Computed values

1. CH3C(CH)CH3 adsorbed on the (10-12) facet of TaSi2 with Si as the terminating layer: RPBE//rev-vdW-DF2 (remark: the same calculation in rev-vdW-DF2 missed its lab check) ΔE_form (ref. CH4(g) and H2(g)) 3.86 eV
2. atomic titanium adsorbed on Al-terminated Al3Ti(110): RPBE//rev-vdW-DF2 (remark: the same calculation in rev-vdW-DF2 missed its lab check) ΔE_form vs. Ti(s) 0.67 eV
3. Rh(211) with adsorbed CCN: RPBE//rev-vdW-DF2 (remark: the same calculation in rev-vdW-DF2 missed its lab check) ΔE_form with CH4, NH3 and H2 gases as the energy reference 4.26 eV
4. O_i in a-In-Ga-Zn-O (In:Ga:Zn = 4:1:1), site hosting a peroxo group at defect charge 0, each O bound to two In (2.10, 2.37 Å for one and 2.23, 2.28 Å for the other), Fermi level at the bottom of the conduction band, with respect to 1/2 O2: HISS (remark: a learned potential made the glass; not checked against measurements, and a related check on crystals missed; one site in one model) defect formation energy E^f[X^q] for q = 0 0.45 eV, defect formation energy E^f[X^q] for q = -2 -2.18 eV
5. self-trapped holes (a peroxide at charge +2) in amorphous In-Ga-Zn oxide (In:Ga:Zn = 1:2:1), on atoms within a few Å of an O site at the top of the valence band, originally bonded to Ga at 1.92 Å, Zn at 1.92 Å, Zn at 1.95 Å, In at 2.41 Å, Fermi level at the conduction band minimum, against the perfect film: HISS (remark: a learned potential made the glass; not checked against measurements, and a related check on crystals missed; one site in one model) defect formation energy E^f[X^q] for q = +2 3.65 eV
6. Ru(10-11) with adsorbed CHCHCHCCCO: rev-vdW-DF2 (remark: this method missed its lab check) ΔE_form with CH4, H2O and H2 gases as the energy reference 5.56 eV
7. Sc(cyclo[CCHCHCHCH])Cp2 adsorbed on Sc/Si-terminated ScSi(010) (axes c < a < b): RPBE//rev-vdW-DF2 (remark: the same calculation in rev-vdW-DF2 missed its lab check) E_form (ref. Sc(s), CH4(g), H2(g)) 16.93 eV
8. cyclo-C(O)CH2CH2CHCHCH2CH2CH adsorbed on Cu(111): rev-vdW-DF2 (remark: this method missed its lab check) ΔE_form with H2O, CH4 and H2 gases as the energy reference 8.09 eV
9. SiH3SiH2 adsorbed on Si-terminated CoSi2(111) precovered with 16.1 Si per nm², 1.12 nm² cell: optB88-vdW//rev-vdW-DF2 (remark: the same calculation in rev-vdW-DF2 missed its lab check on clean surfaces) ΔE_form (ref. SiH4(g) and H2(g)) -0.81 eV
10. atomic N adsorbed on Si/Ti-terminated Ti5Si3(0001): rev-vdW-DF2 (remark: this method missed its lab check; the program warned about an electronic state) ΔE_form (ref. NH3(g) and H2(g)) -1.93 eV
11. N_O in amorphous In-Ga-Zn-O (In:Ga:Zn = 2:2:1), O site with In nearest neighbors at 2.10, 2.11, 2.16 and 2.65 Å before doping, EC − EF = 0, energies referred to ½N2 and ½O2: HISS (remark: a learned potential made the glass; not checked against measurements, and a related check on crystals missed; a single hole may be bound too weakly; one site in one model) defect formation energy E^f[X^q] for q = 0 4.81 eV
12. Al(CH3)2 adsorbed on Al-terminated θ-CuAl2(001) precovered with 15.7 Al per nm², in-plane cell area 1.46 nm²: r²SCAN+rVV10//rev-vdW-DF2 (remark: the same calculation in rev-vdW-DF2 missed its lab check on clean surfaces) E_form (ref. Al(s), CH4(g), H2(g)) 0.70 eV, change in adsorption energy relative to the clean surface (positive = weaker binding) -0.05 eV